{"formula": "gas-phase reaction Fe(guan)3 → Fe(guan)2 + guan", "case": "guan: N,N'-diisopropyl-2-dimethylamidoguanidinato", "xc": "ωB97M-V//PBE0-D3(BJ)", "remark": "not checked against measurements; a ground state's spin is unsure", "DH_298 (bond dissociation enthalpy) [kJ mol⁻¹]": 170.6, "free energy change ΔG for the reaction at 298 K, 1 bar [kJ mol⁻¹]": 91, "free energy change ΔG for the reaction at 500 K, 1 bar [kJ mol⁻¹]": 39, "free energy change ΔG for the reaction at 700 K, 1 bar [kJ mol⁻¹]": -11}
{"formula": "gas-phase reaction TeMeCl → TeMe + Cl", "xc": "ωB97M-V//PBE0-D3(BJ)", "remark": "spin-orbit coupling is treated only roughly", "DH_298 (bond dissociation enthalpy) [kJ mol⁻¹]": 256.9, "free energy change ΔG for the reaction at 298 K, 1 bar [kJ mol⁻¹]": 223, "free energy change ΔG for the reaction at 500 K, 1 bar [kJ mol⁻¹]": 200, "free energy change ΔG for the reaction at 700 K, 1 bar [kJ mol⁻¹]": 176}